formula; symmetry; method; average DOS within approximately ±0.4 eV of the Fermi level [states/eV per atom]
rhombohedral Zr2Al4C5; R-3m, No. 166; optB88-vdW; 0.167